DFT results

Q: What does r²SCAN+rVV10 give for a gain peak (mostly the Si-H stretch of SiH bonded to three Si) in the infrared difference spectrum (after less before, reacting groups only, field normal to the surface, 20 cm-1 line width) of the step SiHCl3(g) → SiCl3* + H* (at the two atoms of one dimer (bare Si and bare Si)) on clean (2 × 1) Si(001) surface (2.4 nm² cell) (remark: the product may have lower forms)?
A: The wave number (harmonic) is 2168 cm-1.

Task: estimate the r²SCAN+rVV10 result for the band of the Hf-N stretch of N bonded to two C and Hf (mixed with the rock of CH3 bonded to C; skeletal bend at N bonded to two C and Hf; the highest in wavenumber of 3 such; one mode per cell) at the reacting site after the step O-H* + Hf(NEtMe)4 → O-Hf(NEtMe)3* + HNEtMe on a-SiO2 (4.1 OH/nm²) (1.5 nm² cell) (remark: such values missed their lab check in r2SCAN+rVV10; one small patch, and a learned potential made the glass; the product may have lower forms).
Answer: wave number (harmonic) 577 cm-1 and harmonic freq. (deuterated, H → D) 503 cm-1